zinc blende GeSi, Nb replacing Ge, ordered approximant, charge state q = +1, with Nb off-centering / DFT (r2SCAN) / distance from Nb to Si (the 3 nearest Si among the neighbors of Nb and of its starting site) 2.46 Å / stretching force constant between Nb and Si (the 3 nearest Si among the neighbors of Nb and of its starting site) 9.9 eV/Å² / distance from Nb to Si (the 4th nearest Si among the neighbors of Nb and of its starting site) 2.77 Å / stretching force constant between Nb and Si (the 4th nearest Si among the neighbors of Nb and of its starting site) 2.9 eV/Å²